Computed values

formula	space group	system	functional	remark	result	lab value
orthorhombic CdHgOSe	Pca21	Au-on-Hg substitution, 1 in 8	DFT-r2SCAN	-	DOS within ~0.4 eV of EF 0.138 states/eV per atom	-
hexagonal TiPdGe	P63mc	(11-20) face, 6.3 Å film	DFT-r2SCAN	-	surface energy σ 1.84 J/m2	-
Co2FeAl	Fm-3m	Pt substituting for Fe, 1 in 8	DFT-HSE06	-	DOS within ~0.4 eV of EF 0.354 states/eV per atom; electron spin polarization in an energy window around EF -24.37 %; total spin magnetic moment of the cell 42.55 μ_B; highest spin moment of any atom 3.233 μ_B	-
rhombohedral In2Te3	R-3c	(10-11) face, 12.2 Å film	vdW-DF	-	calculated VBM–CBM gap 0.41 eV	bulk In2Te3 (high-temperature, sphalerite, F-43m): band gap 1.04 eV (298 K)
monoclinic Ti2Te3	C2/m	-	DFT-PBEsol	-	mean atomic volume 23.4 Å^3/atom	-
NiAuSn4	P4/mmm	neutral C interstitial, 24-atom cell, from the pure elements	r²SCAN+rVV10	-	formation energy 3.33 eV	-
orthorhombic In4Al2P3As3	Pmm2	neutral vacant In site (site 4 of 4), 24-atom cell	DFT-HSE06	-	calculated largest gap near EF 0.518 eV; calculated highest occupied to lowest unoccupied eigenvalue gap 0.000 eV	-
monoclinic TaMo2S6	Cm	free-standing 2D crystal, 1 layer	DFT-PBEsol	-	DOS within ~0.2 eV of EF 0.320 states/eV per atom	-
HfZrSnS6	-	free-standing 2D crystal	BLYP	-	electron affinity (EA) 5.62 eV	-
hexagonal Pd2Sn3	P63/mmc	-	HISS	-	calculated VBM–CBM gap 0.00 eV	-
cubic ZrAu2Ga	Fm-3m	-	DFT-r2SCAN	-	mean atomic volume 18.1 Å^3/atom	-
NbMoSe4	-	neutral vacant Nb site in a sheet, 36-atom cell	r²SCAN+D3(BJ)-ATM	-	DOS within ~0.4 eV of EF 0.420 states/eV per atom	-
TaReSi	P-62m	-	DFT-r2SCAN	-	a-axis length 6.836 Å; lattice parameter c 3.277 Å; calculated density 14.85 g/cc; average distance from each atom to its closest neighbor 2.530 Å; shortest interatomic distance 2.419 Å	-
tetragonal Sc2BiO2	I4/mmm	-	DFT-PBEsol	-	second-order elastic constant C33 130.6 GPa; second-order elastic constant C44 20.19 GPa; Poisson's ratio (Hill) 0.305; vL (polycrystal) 4.532 km s⁻¹; shear sound speed (polycrystalline) 2.399 km s⁻¹; Debye characteristic temperature from elastic data 312.1 K	-
orthorhombic Al3PAsSb	C222	neutral vacant Sb site (site 2 of 2), 72-atom cell, from the pure elements	PBEsol+D3	doubtful: it includes the strain energy of another functional's geometry	formation energy 1.95 eV	-
TiVO4	I41md	(110) surface, 11.4 Å film	DFT (LDA)	-	DOS within ~0.2 eV of EF 0.233 states/eV per atom; electron spin polarization in an energy window around EF 91.53 %; highest spin moment of any atom 1.342 μ_B	-
tetragonal BeGeSb2	I-42d	(110) face, 10.3 Å film	r²SCAN+D3(BJ)	-	E_vac − E_VBM 4.76 eV	-
tetragonal Ti3Mo2Co	P4/mmm	-	DFT-r2SCAN	-	DOS within ~0.4 eV of EF 1.027 states/eV per atom; electron spin polarization in an energy window around EF 4.33 %; highest spin moment of any atom 1.253 μ_B	-
SnC	R-3m	-	r²SCAN+rVV10	-	DOS within ~0.2 eV of EF 0.097 states/eV per atom	-
monoclinic Ga5Al2P7	Cm	neutral Ga-on-P antisite (site 4 of 7), 42-atom cell, from the pure elements	DFT-HSE06	doubtful: it includes the strain energy of another functional's geometry	formation energy 3.55 eV	-
6R-TaS2	-	Pb-on-Ta substitution (site 2 of 2), 1 in 8	r²SCAN+rVV10	-	DOS within ~0.4 eV of EF 0.403 states/eV per atom	-
CaZrO3	-	thin film exposing the (010) face, about 10 Å thick (on the ordered crystal's own axes)	DFT-r2SCAN	-	electron affinity (EA) 1.00 eV	-
PdCu3	-	(100) film, about 7 Å thick, with Cd for the outermost Cu	DFT-HSE06	-	DOS within ~0.2 eV of EF 0.306 states/eV per atom	-
orthorhombic FrRb4H5	Immm	(100) face, 6.4 Å film	DFT-HSE06	-	electron affinity (EA) 0.95 eV	-